Simulation summary

According to rev-vdW-DF2 on r2SCAN+rVV10 geometries, one H2O molecule in HfSiO4 (amorphous) (at one cell's bottleneck, centred 1.37 Å from the nearest atom of the undisturbed glass, closest contact H to O 1.70 Å) (remark: not checked against measurements; a learned potential made the glass; bonds of the glass change; for the intact gas, which may also react with the glass; the barrier is only a lower bound for its path) has a permeation barrier (highest point on the lowest-barrier path through the glass, relative to the free gas) of 0.58 eV and a diffusion activation energy E_D (maximum along the most favourable pathway through the glass, measured from the most stable site) of 1.64 eV.

According to ωB97X-D3(BJ), gaseous Ag(CNMe)⁺ (singlet, cation of: (methyl isocyanide)silver) has a vibrational zero-point energy of 1.292 eV, a lowest vibrational frequency in the harmonic approximation of 125 1/cm and a max. harmonic vib. freq. of 3199 1/cm.

According to PBEsol ΔSCF on r2SCAN+rVV10 geometries, a C atom (in C4H8O; bonded to 2 H and 2 C; one of 2 alike) of reacted butanal (turned into C5H11O (with CH3 from the slab, on Si)) on α-cristobalite SiO2(101) surface with 2.4 OSi(CH3)3 and 2.4 OH groups per nm² (coverage 0.61 per nm²) (remark: its lab check passed, but had no case like this; one of several forms of this termination; other products may be lower) has a C 1s BE (vs. E_vac of the adsorbate-free surface, one-point calibration to experiment) of 289.69 eV.

According to LDA, layered hexagonal (held flat) Al0.83Sc0.17N with compensating vacancies on 2.08% of the cation sites and compensating vacancies on 2.08% of the N sites (stress-free, one quasi-random Al39Sc8N47 cell) has an a lattice parameter of 3.336 Å and a c lattice parameter of 4.194 Å.

According to r2SCAN+rVV10, the reaction OH* → O* + H* (decomposition of an adsorbed fragment; the group's H moves to a surface N atom that is three or more bonds from its site, and its O atom bonds to a surface Al atom that is two bonds from its site) at two bonded surface atoms (Al-OH and N-H) on otherwise clean AlN(11-20) (1.07 nm² cell) has a Δμ_⊥ per cell (TS minus unreacted surface, positive toward vacuum) of 0.03 e Å and a change in the cell's outward dipole (with the products adsorbed, from the surface before the step) of 0.01 e Å.

According to r²SCAN, an O atom (bonded to 3 In; 3.61 Å from the defect) at interstitial H (charge -1; as a hydroxyl; nearest metals Ga at 2.4 Å, Zn at 2.5 Å, Zn at 2.5 Å, Zn at 2.9 Å and Ga at 3.1 Å) in reduced-density amorphous InGaZnO4 (ρ = 5.53 g cm⁻³) (remark: not checked against measurements; a learned potential made the glass; it may ionize in a larger cell; metals trap two of the electrons, and in HSE06 such forms are almost never as stable as charge +1; includes a lasting rearrangement of the glass; without the cell's charged background, about 0.2 eV higher per unit of positive charge; with the core hole its sign may differ) has a ΔE_B(O 1s, initial state) with respect to the pristine-film O average of -0.04 eV and a defect-induced initial-state shift in the O 1s binding energy of the same atom of 0.37 eV.

According to ωB97X-D3(BJ), gaseous Ru(acac)3⁻ (singlet, anion of: tris(acetylacetonato)ruthenium) has a Ru–O distance (center to ligand) of 2.059 Å, a minimum O-Ru-O angle of 89 deg and a widest angle at ruthenium between two Ru–O bonds of 177 deg.

According to ωB97M-V/SMD//B3LYP-D4, the Al-O bond-breaking reaction in wet etching of Al silicate by aqueous NH3 (cluster model Al(OH)2(H2O)-OSi(OH)3) (3 further explicit waters, etchant at 1 mol/L, a path on which the metal first binds the new group) (remark: this method missed its lab check; the metal has fewer neighbors than in many solids, so may react far more easily than its film; the metal may hold too few waters; ωB97M-V's barriers on metals are below measured ones; forms with a further bridge, which can be much lower, were left out) has a ΔG‡ at 25 °C (maximum rise in G from the reactants or any prior minimum) of 57.1 kJ/mol and a log10 of the Eyring rate constant per bond (s⁻¹) at 25 °C and 1 M etchant of 2.8.

According to r2SCAN+rVV10, tetragonal P42/nmc HfO2 with Sc substituting 3.12% of the cation sites and F substituting 1.56% of the anion sites (stress-free, one quasi-random Hf31ScO63F cell) (remark: not checked against measurements) has a shortest axis of the pseudocubic unit cell of 5.049 Å, an intermediate edge length of the pseudocubic cell of 5.049 Å and a long-axis lattice parameter of the pseudocubic cell of 5.177 Å.

At the optB88-vdW//rev-vdW-DF2 level, adsorbed AlHCl2 on Al/Co-terminated CoAl(110) (remark: the same calculation in rev-vdW-DF2 missed its lab check) shows a binding energy to the surface (negative if bound) of -2.67 eV and a formation energy relative to Al(s), HCl(g) and H2(g) of -4.58 eV.

According to RPBE + dilute-defect thermodynamics, Al_Hf in Al3 Hf1 (No. 139) (D022 structure) (remark: not checked against measurements) has a low-T effective defect formation energy, E_f^eff, for the on-stoichiometry crystal of 1.90 eV.

At the ωB97M-V with measured sublimation enthalpies and rev-vdW-DF2's formation energy of the solid level, the reaction TiCpCl3(g) + 7/6 Si3H8(g) → TiSi2(s) + CpH(g) + 3/2 SiCl2(g) + 25/6 H2(g) (remark: this method missed its lab check) shows a ΔH_298K for the reaction of 1.36 eV.

According to scalar-relativistic ωB97M-V, a pair of neutral Sc and Sr atoms in vacuum (lowest electronic state found, spin-unrestricted) (remark: unlike r2SCAN's) has a net unpaired electron count at an internuclear distance of 0.8 Å of 1, a net unpaired electron count at an internuclear distance of 2 Å of 1, a net unpaired electron count at an internuclear distance of 2.6 Å of 3, a net unpaired electron count at an internuclear distance of 2.8 Å of 3 and a net unpaired electron count at an internuclear distance of 3 Å of 3.

At the r2SCAN+rVV10 on r2SCAN geometries level, an extra Ru atom in borosilicate glass with four B to 15 Si (charge -1, Fermi level at mid-gap, mean over cells' lowest sites) (remark: not checked against measurements; the glass is a bond-switching model) shows an E_sol (ref. bulk Ru) of 6.28 eV and a solution energy relative to an isolated Ru atom of -0.39 eV.

At the RPBE//r2SCAN+rVV10 level, the etch step (*Si)3Si• + CF3I(g) → (*Si)3SiI + CF3(g) (the dangling bond taking I from CF3I) on hydrogen-terminated silicon (111) with one Si-H bond per top-layer atom (1.15 nm² cell) (remark: r2SCAN+rVV10 missed its lab check on barriers; a barrierless path may exist; semilocal DFT tends to lower or remove radicals' barriers) shows an activation energy from the adsorbed state of 0.44 eV, a barrier height relative to the separated reactants of 0.60 eV, an E(TS) − E(adsorbed products) of 0.97 eV and an overall barrier height (greatest energy of any state above any preceding one, desorption steps included) of 0.60 eV.

According to PBEsol, wurtzite Al0.67Sc0.33N alloyed with Ti at 4.17% of the metal sites and C at 4.17% of the non-metal sites (stress-free, one quasi-random Al30Sc16Ti2C2N46 cell) (remark: the same calculation in r2SCAN+rVV10 missed its lab check) has an electromechanical coupling coefficient k_t² of 26.6 %.